Calculated properties

With transition-state theory on r²SCAN+rVV10, we obtain for the reaction C4H9S* + H2 → BuSH + H* at a full inhibitor layer of butanethiol (bound by BuSH + OH* → C4H9S* + H2O; 4.1 per nm²) on amorphous MoO3 with 4.1 OH per nm² (a model of molybdenum's native oxide) (1.46 nm² cell, gas at 10 Pa) (remark: this method missed its lab check on layers' densities and losses; a lower path may exist; one patch of a glass that a learned potential made; the loss may only thin the layer) a common logarithm of the net per-site reaction rate in s⁻¹ at 150 °C, competition from other reactions ignored of -13.5, a common logarithm of the net per-site reaction rate in s⁻¹ at 250 °C, competition from other reactions ignored of -10.4, a common logarithm of the net per-site reaction rate in s⁻¹ at 350 °C, competition from other reactions ignored of -8.3 and a common logarithm of the net per-site reaction rate in s⁻¹ at 450 °C, competition from other reactions ignored of -6.8.
With transition-state theory on HSE06-D3(BJ)//r²SCAN+rVV10, we obtain for the reaction O-H* + Y(MeCp)3 → O-Y(MeCp)2* + MeCpH (Y(MeCp)3 = tris(methylcyclopentadienyl)yttrium) at a full inhibitor layer of aniline (bound by aniline + OH* → C6H6N* + H2O; 4.2 per nm²), less one molecule per cell, on OH-terminated amorphous HfO₂ (6.7 OH nm⁻²) (A = 1.19 nm², P = 10 Pa) (remark: not checked against measurements; a surface atom is drawn up, over an unknown barrier; an unconfirmed saddle; one patch of a glass that a learned potential made; with estimated vibrations) a common logarithm of the net per-site reaction rate in s⁻¹ at 150 °C, competition from other reactions ignored of -21.8, a common logarithm of the net per-site reaction rate in s⁻¹ at 250 °C, competition from other reactions ignored of -18.3 and a common logarithm of the net per-site reaction rate in s⁻¹ at 350 °C, competition from other reactions ignored of -15.8.
With transition-state theory on r²SCAN+rVV10, we obtain for the reaction MoO2Cl2 → MoO2Cl* + Cl* at a full inhibitor layer of pyridine (bound by pyridine → C5H4N* + ½ H2; 5.2 per nm²) on bare cubic TaN(100), distorted (A = 1.54 nm², P = 10 Pa) (remark: not checked against measurements; the adsorbed precursor is ionized, so this holds only at about one per cell; the ideal slab's distortion is peculiar to this cell; the product can fall back, so it assumes a further step that takes 1 s; the reference layer relaxed to a lower form; with estimated vibrations) a common logarithm of the net per-site reaction rate in s⁻¹ at 250 °C, competition from other reactions ignored of -18.1, a common logarithm of the net per-site reaction rate in s⁻¹ at 400 °C, competition from other reactions ignored of -17.3 and a common logarithm of the net per-site reaction rate in s⁻¹ at 550 °C, competition from other reactions ignored of -16.8.
With transition-state theory on rev-vdW-DF2//r²SCAN+rVV10, we obtain for the reaction Ru(acac)2(CO)2 → C12H13O6Ru* + H* (by C-H scission; Ru(acac)2(CO)2 = bis(acetylacetonato)dicarbonylruthenium) on bare (110) face of molybdenum (A = 1.54 nm², P = 10 Pa) (remark: this method missed its lab check on sticking probabilities; a lower path may exist; the adsorbed molecule has a nearly broken bond; with estimated vibrations) a common logarithm of the net per-site reaction rate in s⁻¹ at 150 °C, competition from other reactions ignored of 4.1, a common logarithm of the net per-site reaction rate in s⁻¹ at 250 °C, competition from other reactions ignored of 4.1, a common logarithm of the net per-site reaction rate in s⁻¹ at 350 °C, competition from other reactions ignored of 4.0 and a common logarithm of the net per-site reaction rate in s⁻¹ at 450 °C, competition from other reactions ignored of 4.0.
With transition-state theory on optB88-vdW//r²SCAN+rVV10, we obtain for the reaction [C4H10Si]H* + Ru(EtCp)2 → [C4H10Si]Ru(EtCp)* + EtCpH (Ru(EtCp)2 = bis(ethylcyclopentadienyl)ruthenium) at a full inhibitor layer of butylsilane (bound by SiH3(nBu) → SiC4H11* + ½ H2; 5.6 per nm²) on pristine (100) surface of TiN (A = 1.78 nm², P = 10 Pa) (remark: not checked against measurements; from a constrained structure, not a true saddle; other bonds change too; the final products' energy is unknown; with estimated vibrations) a common logarithm of the net per-site reaction rate in s⁻¹ at 150 °C, competition from other reactions ignored of -85.8, a common logarithm of the net per-site reaction rate in s⁻¹ at 250 °C, competition from other reactions ignored of -69.6 and a common logarithm of the net per-site reaction rate in s⁻¹ at 350 °C, competition from other reactions ignored of -58.6.
With transition-state theory on ωB97M-V//r²SCAN+rVV10, we obtain for the reaction Ru(PhEt)(Et-chd·H)* + H2 → Ru(Et-chd·H)(H2)* + PhEt (with further changes of bonds) on β-Si3N4(0001) with 6.0 OH and 6.0 NH per nm², carrying the product of O-H* + Ru(PhEt)(Et-chd) → O-Ru(PhEt)(Et-chd·H)* (A = 1.50 nm², P = 10 Pa) (remark: not checked against measurements; a lower path may exist; from a constrained structure, not a true saddle; other bonds change too; the ligand could probably leave far faster unaided; the slab has a lower form; with estimated vibrations) a common logarithm of the net per-site reaction rate in s⁻¹ at 150 °C, competition from other reactions ignored of -10.7, a common logarithm of the net per-site reaction rate in s⁻¹ at 250 °C, competition from other reactions ignored of -8.1, a common logarithm of the net per-site reaction rate in s⁻¹ at 350 °C, competition from other reactions ignored of -6.3 and a common logarithm of the net per-site reaction rate in s⁻¹ at 450 °C, competition from other reactions ignored of -5.0.
With transition-state theory on rev-vdW-DF2//r²SCAN+rVV10, we obtain for the reaction WOCl4 → WOCl3* + Cl* at a full inhibitor layer of (dimethylamino)trimethylsilane (bound by SiMe3(NMe2) → SiC5H14N* + ½ H2; 2.0 per nm²), less one molecule per cell, on bare (110) face of tungsten (A = 1.48 nm², P = 10 Pa) (remark: not checked against measurements; an upper limit; with estimated vibrations) a common logarithm of the net per-site reaction rate in s⁻¹ at 250 °C, competition from other reactions ignored of 4.1, a common logarithm of the net per-site reaction rate in s⁻¹ at 400 °C, competition from other reactions ignored of 4.0 and a common logarithm of the net per-site reaction rate in s⁻¹ at 550 °C, competition from other reactions ignored of 4.0.
With transition-state theory on ωB97M-V//r²SCAN+rVV10, we obtain for the reaction O-H* + Ir(MeCp)(chd) → O-Ir(chd)* + MeCpH (Ir(MeCp)(chd) = (1,3-cyclohexadiene)(methylcyclopentadienyl)iridium) on OH-terminated amorphous SiO₂ (4.1 OH nm⁻²) (A = 1.45 nm², P = 10 Pa) (remark: r2SCAN+rVV10 missed its lab check on sticking probabilities; a lower path may exist; one patch of a glass that a learned potential made; the slab has a lower form) a common logarithm of the net per-site reaction rate in s⁻¹ at 150 °C, competition from other reactions ignored of -12.3, a common logarithm of the net per-site reaction rate in s⁻¹ at 250 °C, competition from other reactions ignored of -10.2, a common logarithm of the net per-site reaction rate in s⁻¹ at 350 °C, competition from other reactions ignored of -8.7 and a common logarithm of the net per-site reaction rate in s⁻¹ at 450 °C, competition from other reactions ignored of -7.5.
Calculations on the reaction O-[C4H12NSi]* + MoCl5 → O-MoCl4* + [C4H12NSi]Cl at a full inhibitor layer of bis(dimethylamino)dimethylsilane (bound by SiMe2(NMe2)2 + H* → SiC4H12N* + C2H7N; 1.8 per nm²) on OH-terminated amorphous Al₂O₃ (7.2 OH nm⁻²) (A = 1.11 nm², P = 10 Pa) with transition-state theory on HSE06-D3(BJ)//r²SCAN+rVV10 (remark: not checked against measurements; an unconfirmed saddle; one patch of a glass that a learned potential made; other bonds change too; the slab has a lower form; with estimated vibrations) yield a common logarithm of the net per-site reaction rate in s⁻¹ at 250 °C, competition from other reactions ignored of -3.8, a common logarithm of the net per-site reaction rate in s⁻¹ at 400 °C, competition from other reactions ignored of -3.3 and a common logarithm of the net per-site reaction rate in s⁻¹ at 550 °C, competition from other reactions ignored of -2.9.
With transition-state theory on optB88-vdW//r²SCAN+rVV10, we obtain for the reaction C4H9S* → C4H9* + S* at a full inhibitor layer of butanethiol (bound by BuSH → C4H9S* + ½ H2; 5.9 per nm²) on bare (100) face of copper (slab cell with a surface area of 1.01 nm²) (remark: r2SCAN+rVV10 missed its lab check on layers' densities and losses; the loss may only thin the layer; the product can fall back, so it assumes a further step that takes 1 s; the products may lie far above their lowest places; with estimated vibrations) a common logarithm of the net per-site reaction rate in s⁻¹ at 150 °C, competition from other reactions ignored of -4.9, a common logarithm of the net per-site reaction rate in s⁻¹ at 250 °C, competition from other reactions ignored of -4.0, a common logarithm of the net per-site reaction rate in s⁻¹ at 350 °C, competition from other reactions ignored of -3.3 and a common logarithm of the net per-site reaction rate in s⁻¹ at 450 °C, competition from other reactions ignored of -2.9.
Calculations on the reaction Hf(NMe2)4 → C8H23HfN4* + H* (by C-H scission; Hf(NMe2)4 = tetrakis(dimethylamido)hafnium) at a full inhibitor layer of diethyl disulfide (bound by Et2S2 → 2 C2H5S*; 2.5 per nm²) on bare Ru(0001) (1.57 nm² cell, gas at 10 Pa) with transition-state theory on optB88-vdW//r²SCAN+rVV10 (remark: not checked against measurements; assumes that the H is carried off; the inhibitors move aside, over an unknown barrier; with estimated vibrations) yield a common logarithm of the net per-site reaction rate in s⁻¹ at 150 °C, competition from other reactions ignored of -9.4, a common logarithm of the net per-site reaction rate in s⁻¹ at 250 °C, competition from other reactions ignored of -8.9 and a common logarithm of the net per-site reaction rate in s⁻¹ at 350 °C, competition from other reactions ignored of -8.5.
With transition-state theory on rev-vdW-DF2//r²SCAN+rVV10, we obtain for the reaction Ru(PhEt)(Et-chd) → Ru(PhEt)* + Et-chd (Ru(PhEt)(Et-chd) = (1-ethyl-1,4-cyclohexadiene)(ethylbenzene)ruthenium) on 4H-SiC(0001), with one H on each top Si atom (0.98 nm² cell, gas at 10 Pa) (remark: this method missed its lab check on sticking probabilities; a lower path may exist; a structure isn't fully relaxed; crowded by its periodic images; on the hexagonally stacked one of this polytype's two terraces; the saddle may be that of another motion) a common logarithm of the net per-site reaction rate in s⁻¹ at 150 °C, competition from other reactions ignored of -13.9, a common logarithm of the net per-site reaction rate in s⁻¹ at 250 °C, competition from other reactions ignored of -11.3, a common logarithm of the net per-site reaction rate in s⁻¹ at 350 °C, competition from other reactions ignored of -9.5 and a common logarithm of the net per-site reaction rate in s⁻¹ at 450 °C, competition from other reactions ignored of -8.2.
With transition-state theory on r²SCAN+rVV10, we obtain for the reaction Ru(chd)(CO)2* + H2 → Ru(chd)(CO)2(H2) (which leaves the surface) on a-Ta₂O₅ (4.7 OH nm⁻²) bearing Ru(chd)(CO)₂* from Ru(chd)(CO)₃ → Ru(chd)(CO)₂* + CO (A = 1.27 nm², P = 10 Pa) (remark: not checked against measurements; one patch of a glass that a learned potential made; the precursor's own reaction is doubtful; the saddle may be that of another motion; the slab has a lower form) a common logarithm of the net per-site reaction rate in s⁻¹ at 150 °C, competition from other reactions ignored of -2.2, a common logarithm of the net per-site reaction rate in s⁻¹ at 250 °C, competition from other reactions ignored of -0.9, a common logarithm of the net per-site reaction rate in s⁻¹ at 350 °C, competition from other reactions ignored of 0.0 and a common logarithm of the net per-site reaction rate in s⁻¹ at 450 °C, competition from other reactions ignored of 0.7.